Computed values

| Compound | Space group | System | Theory | Remark | Result |
|---|---|---|---|---|---|
| Al(CH3CH(CH2)CH3)2Cl* decomposition to Al(CH3CH(CH2)CH3)Cl* and CH3CH(CH2)CH3* on the Al-terminated (100) surface of NiAl | - | - | optB88-vdW//rev-vdW-DF2 | the same calculation in rev-vdW-DF2 missed its lab check | activation energy from the adsorbed reactant 0.44 eV; transition-state energy referenced to the vapor-phase reactant -1.97 eV |
| hydroxylated monoclinic HfO2(-111) surface bearing 2.3 terminal OH and 2.3 bridging OH per nm² | - | reaction O-H* + SiH2Me2 → O-SiHMe2* + H2 (first ligand exchange), 1.31 nm² cell | RPBE//r2SCAN+rVV10 | r2SCAN+rVV10 missed its lab check on barriers; a higher saddle may lie on the way; other bonds change too | activation energy from the adsorbed state 1.17 eV; E(TS) − E(separated reactants) 1.38 eV; reverse barrier height measured from the adsorbed product state 0.84 eV; overall ΔE‡ including the desorption step (greatest rise from any state to any that follows it) 1.38 eV |
| diamond cubic Si | No. 227 | substitutional beryllium dopant (Be(Si)), charge -1, spin 1/2, about Cs symmetry, nucleus: Si with 1 Be at 2.21 Å and 3 Si at 2.35 to 2.38 Å, 3.64 Å from the atom with the most spin, mean of 2 alike | DD-PBE0 on HSE06 geometries | probably depends on the cell's size; the isotropic part lacks core polarization | Fermi-contact hyperfine coupling a for silicon-29 -7.25 MHz; ²⁹Si anisotropic hyperfine parameter b (with A∥ = a + 2b) -3.45 MHz |
| wurtzite-structure ZnS with 4.17% of its cation sites occupied by Ca | - | stress-free, one quasi-random Zn46Ca2S48 cell, lowest unconstrained path found for polarization reversal in 48 formula units | r2SCAN+rVV10 | - | volume per cation site at the transition state 40.28 Å^3; (c/a)_TS 1.638; calculated band gap (at the transition state) 2.73 eV |
| amorphous Ga-Zn-O with Ga:Zn = 1:5 | - | O atom (bonded to 1 Ga and 2 Zn; 3.81 Å from the defect) at interstitial H (charge -1; as H on metal; nearest metals Zn at 1.6 Å, Zn at 1.8 Å, Zn at 3.1 Å, Zn at 3.2 Å and Ga at 3.3 Å) | r²SCAN | such values missed their lab check; a learned potential made the glass; usually not the lowest form at this charge | ¹⁷O quadrupolar coupling constant C_Q 4.86 MHz; asymmetry η_Q of the quadrupole coupling tensor 0.59 |
| bare m-ZrO2(-111) surface | - | ordered monolayer of C6H6O (R-OH → RO* + H*, R = phenyl, H* on a surface anion), 4.51 molecules per nm², 2 per cell | rev-vdW-DF2 | not checked against measurements | energy change per molecule on reaction of the gas with the uncoated surface (negative if energy is released) -1.51 eV; monolayer formation energy per unit area from the uncoated surface and the gas (negative if favourable) -6.8 eV/nm² |
| exit-channel complex of the gas-phase TaH3(CH3O)2 + SiH4 → TaH4(CH3O) + SiH3OCH3 ligand exchange | - | singlet | PBE0-D3(BJ)//ωB97X-D3(BJ) | not checked against measurements | enthalpy minus the summed enthalpies of the isolated reactants, all at 298 K 37.1 kJ/mol |
| non-crystalline In–Ga–Zn oxide with [In]:[Ga]:[Zn] = 5:1:6 | - | In atom (bonded to 5 O at 2.03 to 2.48 Å), defect-free, quenched sample 7 | r²SCAN | such values missed their lab check, which had only other elements; a learned potential made the glass | C_Q (e²qQ/h) of ¹¹⁵In 303 MHz; asymmetry η_Q of the quadrupole coupling tensor 0.53 |
| H loss from adsorbed (CH3)3CNH2 to give CH3C(CH2)(CH3)NH2* and H* on Ru(0001) after preadsorption of 1.9 C5H5 per nm² | - | 1.59 nm² cell | optB88-vdW//rev-vdW-DF2 | the same calculation in rev-vdW-DF2 missed its lab check on clean surfaces' barriers; the clean surface's cell may differ in width | change in transition-state energy from the clean surface, with both energies relative to the gas 0.41 eV |
| short-circuited Mo(110)/ZrO2(001)/Mo(110) capacitor with a polar Pca2_1 film | - | 8 cation planes thick, bcc Mo strained to fit the film, abrupt single-domain model, polarization counted from cubic fluorite, with 1/2 O added for each outermost cation at its top interface, at the top electrode | RPBE on r2SCAN+rVV10 geometries | the same calculation in r2SCAN+rVV10 missed its lab check; includes any change in the interface's bonding | electron barrier change ΔΦ_n upon polarization switching (away from the electrode minus toward it) -0.12 eV |
| W(110) surface carrying 4.7 adsorbed bromine atoms per nm², with no termination before adsorption | - | 0.85 nm² cell | r2SCAN+rVV10 | from a provisional projection | ⟨ICOHP⟩ of Br–W bonds, added Br bound to 3 W -1.97 eV; mean ICOBI per Br–W bond, added Br with 3 W neighbours 0.31 |
| clean RuAl(110) surface | - | ordered monolayer of the amine C6H7N (R-NH2 → RNH2*, R = phenyl), 3.19 molecules per nm², 2 per cell | rev-vdW-DF2 | r2SCAN+rVV10's magnetism here may be an artefact; a ring has leant over, and binds through its carbons | average number of bonds anchoring the adsorbate to the surface 4 per molecule; average C(molecule)–Ru(surface) bond distance 2.31 Å; average N(molecule)–Ru(surface) bond distance 2.27 Å; C(molecule)–Al(surface) bond length 2.29 Å |
| hydroxylated α-cristobalite SiO2(101) (single silanols, 4.9 OH/nm²) | - | reaction La-O-H* + AlMe3 → La-O-AlMe2* + CH4 (next cycle's ligand exchange; following O-H* + LaCp3 → O-La(C5H5)2* + CpH and then O-La(C5H5)2* + H2O → O-La(C5H5)(OH)* + CpH and then O-La(C5H5)(OH)* + H2O → O-La(OH)2* + CpH; the grafted La is bonded to two O and two OH of the surface), 1.63 nm² cell | HSE06-D3(BJ)//r2SCAN+rVV10 | the starting surface has a lower form | calculated thin-slab band gap including surface states before the reaction 6.73 eV; slab HOMO energy vs. vacuum before reaction -7.96 eV; vacuum-referenced LUMO level of the slab prior to the reaction -1.23 eV; calculated thin-slab E_g at the TS including surface states 5.60 eV; calculated thin-slab E_g including surface states after reaction and desorption of any gaseous byproduct 5.86 eV; energy of the slab's highest occupied state with respect to vacuum after reaction and desorption of any gaseous byproduct -7.01 eV |
| amorphous In-Ga-Zn oxide (In:Ga:Zn = 1:4:1) | - | O atom (bonded to 3 Ga; 3.66 Å from the defect) at interstitial H (charge +1; as a hydroxyl; nearest metals Ga at 2.4 Å, Zn at 2.5 Å, Ga at 3.1 Å, Ga at 3.2 Å and Ga at 3.3 Å) | r²SCAN | not checked against measurements; a learned potential made the glass; includes a lasting rearrangement of the glass; without the cell's charged background, about 0.2 eV higher per unit of positive charge; with the core hole its sign may differ | O 1s XPS binding energy shift (initial-state approximation) referenced to the mean of all O sites in the defect-free film 0.08 eV; initial-state oxygen 1s core-electron binding energy minus that of the same atom without the defect 0.09 eV |
| cubic Y2O3 | - | diffusion of interstitial palladium, path: the lowest for long-range travel, charge +2 | PBEsol | a change of spin could lower the barrier; not checked against measurements | migration barrier 1.76 eV; activation volume for migration (positive when the barrier increases with pressure) 3.2 Å^3 |
| reaction MoO2(acac)2* → MoO(acac)2* + O* on Mo(110) precovered with 4.6 NH per nm² | - | 1.75 nm² cell, acac: acetylacetonate | RPBE//rev-vdW-DF2 | the barrier may be too high, as the path starts above the reactants' lowest state; the layer rearranges into a higher form than its reference, and a lower one may exist; it binds differently on the clean surface | change in transition-state energy from the clean surface, with both energies relative to the gas 0.88 eV |
| α-Al2O3 | R-3c | C on O's site, net spin 1 μB at charge +3 and 0 μB at charge +2 | HISS + one-dimensional multiphonon theory with HSE06 coupling | it has rearranged away from the named sites; the repulsion is overstated; such values missed their lab check badly, and real capture can be far faster | σ_p(T = 300 K) for direct multiphonon capture of a hole at a defect of charge +2 1.3e-22 cm² |
| otherwise H-covered Ge(001)-2×1 | - | reaction SiHCl3(g) → SiHCl2* + Cl* (dissociative adsorption; SiHCl2 goes to the Ge atom and Cl to the B atom) at the two atoms of one dimer (bare Ge and bare B), 2.56 nm² cell | r2SCAN+rVV10 | not checked against measurements; its electronic state is in doubt | product energy referenced to the separated reactants -1.30 eV |
| amorphous HfO2 sandwiched between W(110) electrodes with 6.2 additional O atoms/nm² | - | W atom (bonded to 3 O at 2.06 to 2.26 Å and 5 W at 2.69 to 3.20 Å; bonded to the added O; in the electrode's outer plane) at interstitial O (1.4 Å outside the electrode's outer plane) in a stack | LAK ΔSCF on r2SCAN geometries | atoms' shifts narrowly missed their lab check; one small model of the interface; the stack has a lower, rebuilt form | W 4f7/2 BE (vs. E_F, calibrated to one measured line) 31.82 eV; W 4f XPS chemical shift from the mean line of the electrode interior in the defect-free stack 0.66 eV |
| homogeneous gas-phase addition reaction W((CH3)3CN)2(N(CH3)2)2 + CH3OH → W((CH3)3CNH)((CH3)3CN)(N(CH3)2)2(CH3O) | - | - | ωB97X-D3(BJ) | - | entropy of reaction at 298 K and 1 bar -209.3 J/(mol K); zero-point energy correction to the reaction enthalpy 15.3 kJ/mol |
| amorphous In-Ga-O with In:Ga = 1:2 | - | O atom (bonded to 2 In and 2 Ga; 2.43 Å from the defect) at an O vacancy holding one H (charge +1; as H on metal; the missing O was bonded to 3 In and 1 Ga; nearest metals Ga at 1.9 Å, In at 2.1 Å, In at 2.3 Å, In at 2.7 Å and In at 3.6 Å) | LAK on r2SCAN geometries | such values missed their lab check; a learned potential made the glass | ¹⁷O quadrupolar coupling constant C_Q 2.85 MHz |
| gas-phase reaction Y(SiH3)Cl2 → YCl2 + SiH3 | - | - | a collision-limit estimate on r2SCAN-D4//PBE0-D3(BJ) | not checked against measurements | log10 k_∞ (s⁻¹), upper bound, 400 °C 0.0 |
| NiCl2_ad on the NiSi(111) facet terminated by both Ni and Si and already bearing Cl adatoms at an areal density of 6.9 nm⁻² | - | 1.16 nm² cell | rev-vdW-DF2 | the layer rearranges into a higher form than its reference, and a lower one may exist | net adsorbate charge (Bader partitioning of the electron density) -0.97 e; ΔWF on adsorption 0.06 eV; highest harmonic wavenumber of the adsorbate 359 cm⁻¹ |
| a-SrTiO3 | - | reaction Sr-O + NH3 → Sr-NH2 + H-O of one molecule with one Sr-O bond, at one 2.5 Å bond picked as typical, with the attacked Sr bonded to 8 O, and the leaving O to 1 Ti and 4 Sr at angles of 87°, 95°, 104° and 105° to the bond | r2SCAN+rVV10 | a learned potential made the glass; other bonds change too | change in zero-point energy on forming the prereaction complex from the gas-phase molecule and the empty glass 0.14 eV |
| (0001)-oriented β-Si3N4 capped with F and NH at respective areal densities of 6.0 and 6.0 per nm² | - | etch step (*N)SiF3 + HCl(g) → *NH + SiClF3(g) (HCl breaking the last Si-N back bond; once the site has reacted with 2 HF), 1.50 nm² cell | transition-state theory on HSE06-D3(BJ)//r2SCAN+rVV10 with a ωB97M-V cluster correction | r2SCAN+rVV10 missed its lab check on barriers | base-10 logarithm of the reaction rate in s⁻¹ per unoccupied site, starting from the gaseous reactant at 1 Torr and 25 °C -18.9; base-10 logarithm of the reaction rate in s⁻¹ per unoccupied site, starting from the gaseous reactant at 1 Torr and 250 °C -9.8; base-10 logarithm of the reaction rate in s⁻¹ per unoccupied site, starting from the gaseous reactant at 1 Torr and 600 °C -4.9; base-10 logarithm of the first-order rate constant in s⁻¹ for reaction of the adsorbed reactant at 25 °C -14.3; base-10 logarithm of the first-order rate constant in s⁻¹ for reaction of the adsorbed reactant at 250 °C -3.5; base-10 logarithm of the first-order rate constant in s⁻¹ for reaction of the adsorbed reactant at 600 °C 2.2 |
| bare rutile SnO2(110) | - | ordered monolayer of the alcohol C8H18O (R-OH → RO* + H*, R = octyl, H* on a surface anion), 2.33 molecules per nm², 1 per cell | rev-vdW-DF2 | not checked against measurements; sensitive to the slab's thickness | energy change per molecule on reaction of the gas with the uncoated surface (negative if energy is released) -2.39 eV; monolayer formation energy per unit area from the uncoated surface and the gas (negative if favourable) -5.6 eV/nm² |
| bare Rh(111) | - | ordered monolayer of the sulfonic acid C18H38O3S (R-SO3H → RSO3* + ½ H2, R = octadecyl), 4.6 molecules per nm², 2 per cell | r2SCAN+rVV10 on rev-vdW-DF2 geometries | not checked against measurements | energy change per molecule on reaction of the gas with the uncoated surface (negative if energy is released) -2.97 eV; bare-substrate work function 5.25 eV |
| gaseous SbO | - | name: antimony monoxide | G0W0@ωB97X-D3(BJ)//ωB97X-D3(BJ) | not checked against measurements | E_B of occupied level 7 (numbered from the HOMO, degenerate levels grouped) 17.0 eV; E_B of occupied level 8 (numbered from the HOMO, degenerate levels grouped) 27.7 eV |
| gaseous Fe(C4H6)(CO)2 | - | name: (butadiene)dicarbonyliron | G0W0@ωB97X-D3(BJ)//ωB97X-D3(BJ) | not checked against measurements; a ground state's spin is unsure | E_B of occupied level 1 (numbered from the HOMO, degenerate levels grouped) 7.4 eV; E_B of occupied level 2 (numbered from the HOMO, degenerate levels grouped) 7.6 eV; E_B of occupied level 3 (numbered from the HOMO, degenerate levels grouped) 7.9 eV; E_B of occupied level 4 (numbered from the HOMO, degenerate levels grouped) 8.3 eV; E_B of occupied level 5 (numbered from the HOMO, degenerate levels grouped) 8.8 eV; E_B of occupied level 6 (numbered from the HOMO, degenerate levels grouped) 8.9 eV |
| amorphous In-Ga-Zn oxide (In:Ga:Zn = 2:1:1) | - | O atom (bonded to 1 In, 2 Ga and 1 Zn; 3.44 Å from the defect) at an O vacancy with one H 3.1 Å away (charge -1; as H on metal; the missing O was bonded to 1 Ga and 2 Zn; the metals nearest to the vacant site are Zn at 1.6 Å, Ga at 1.6 Å, Zn at 2.2 Å, Zn at 2.6 Å and In at 3.3 Å) | LAK on r2SCAN geometries | such values missed their lab check; a learned potential made the glass; the structure isn't a minimum in HSE06; it may ionize in a larger cell; metals trap two of the electrons, and in HSE06 such forms are almost never as stable as charge +1; the sign means little, as η is near 1 | ¹⁷O quadrupolar coupling constant C_Q 3.66 MHz |
| 3C-SiC | No. 216 | silicon-site vacancy complexed with phosphorus substituting for silicon (V(Si)–P(Si)), 3C polytype, charge -1, spin 1, about Cs symmetry, nucleus: Si with 4 C at 1.82 to 1.92 Å, 1.82 Å from the atom with the most spin, mean of 2 alike | r2SCAN on HSE06 geometries | - | spin-up minus spin-down electron count in the atom's Voronoi cell 0.007 electrons |
| unmodified platinum (111) | - | ordered monolayer of the sulfonic acid C12H26O3S (R-SO3H → RSO3* + ½ H2, R = dodecyl), 4.28 molecules per nm², 2 per cell | r2SCAN+rVV10 on rev-vdW-DF2 geometries | not checked against measurements | bare-substrate work function 5.84 eV |